ωB97M-V//ωB97X-D3(BJ) run on H⁻ production by DEA to gas-phase CH4 with CH3 as the neutral fragment (remark: not checked against measurements) finished: thermochemical threshold Eth(0 K) = 3.69 eV
PBE0-D3(BJ)//ωB97X-D3(BJ) run on reaction P(NH2)2(g) + e⁻ → P(NH2)⁺(g) + NH2(g) + 2e⁻ (remark: not checked against measurements) finished: thermochemical threshold Eth(0 K) = 10.85 eV
ωB97M-V//ωB97X-D3(BJ) run on gas-phase dissociative electron attachment e⁻ + FeCpCl(CO)2 → FeCl(CO)2 + Cp⁻ (remark: not checked against measurements; a ground state's spin is unsure) finished: thermochemical threshold Eth(0 K) = 0.84 eV
r²SCAN-D4//ωB97X-D3(BJ) run on MoI3⁻ formation by electron attachment to gas-phase MoI4 with loss of a neutral iodine atom (remark: not checked against measurements) finished: thermochemical threshold Eth(0 K) = -0.34 eV
ωB97M-V//ωB97X-D3(BJ) run on NH2⁺ + NiBr + 2e⁻ fragmentation channel of gas-phase NiBr(NH2) under electron impact (remark: not checked against measurements) finished: thermochemical threshold Eth(0 K) = 14.05 eV
r²SCAN-D4//ωB97X-D3(BJ) run on reaction Ni(NH2)2(g) + e⁻ → Ni(NH2)⁺(g) + NH2(g) + 2e⁻ (remark: not checked against measurements) finished: thermochemical threshold Eth(0 K) = 11.00 eV
PBE0-D3(BJ)//ωB97X-D3(BJ) run on gas-phase dissociative electron attachment e⁻ + NEtMe → NEt⁻ + CH3, parent molecule: ethylmethylaminyl radical (remark: not checked against measurements) finished: thermochemical threshold Eth(0 K) = 2.92 eV
CCSD(T)//ωB97X-D3(BJ) run on the gas-phase ion-pair formation e⁻ + CH2FCl → CH2F⁺ + Cl⁻ + e⁻ (remark: not checked against measurements) finished: thermochemical threshold Eth(0 K) = 9.04 eV